At the DFT-HSE06 level, nitrogen on the gallium site (N$_\text{Ga}$) in wurtzite GaN [P6$_{3}$mc, hexagonal] (charge -2, spin 1, about C1 symmetry, nucleus: N with 1 N at 1.27 Å and 2 Ga at 1.91 to 1.92 Å, 1.27 Å from the atom with the most spin) (remark: the state is in doubt; the ground state is unsure) shows an isotropic ¹⁴N hfcc of 8.94 MHz, a ¹⁴N anisotropic hyperfine constant b (A∥ = a + 2b) of 9.09 MHz, a quadrupolar coupling constant C$_{Q}$ for nitrogen-14 of -1.51 MHz, an asymmetry of the EFG tensor of 0.78, a Voronoi spin population of the atom of 0.566 electrons and a net s-electron spin within the atom's projector augmented-wave sphere of 0.012 electrons.
At the DFT-HSE06 level, C on N's site next to S on N's site in wurtzite AlN [P63mc] (charge +1, spin 1/2, about Cs symmetry, nucleus: N with 4 Al at 1.87 to 1.90 Å, 3.07 Å from the atom with the most spin, mean of 2 alike) shows an isotropic ¹⁴N hfcc of 5.21 MHz, a ¹⁴N anisotropic hyperfine constant b (A∥ = a + 2b) of 2.32 MHz, a quadrupolar coupling constant C$_{Q}$ for nitrogen-14 of -0.14 MHz, an asymmetry of the EFG tensor of 0.80, a Voronoi spin population of the atom of 0.041 electrons and a net s-electron spin within the atom's projector augmented-wave sphere of 0.002 electrons.
According to r2SCAN on HSE06 geometries, a pair made of carbon at the boron position and nitrogen on the boron site (C$_\text{B}$–N$_\text{B}$) in hexagonal BN (at the measured lattice, charge 0, spin 1/2, about C1 symmetry, nucleus: N with 2 N at 1.40 to 1.41 Å, part of the defect and with the most spin) (remark: in a test radical the isotropic part was over 25% off the all-electron value) has an isotropic ¹⁴N hfcc of 62.3 MHz and a ¹⁴N anisotropic hyperfine constant b (A∥ = a + 2b) of 40.8 MHz.